DFT results

LDA gives InSc2N3 [P3m1] a length of lattice vector a of 3.436 Å, a lattice parameter c of 8.323 Å, a density ρ of 4.815 g/cm^3, an average nearest-neighbour interatomic distance of 2.078 Å and a smallest interatomic separation of 2.059 Å.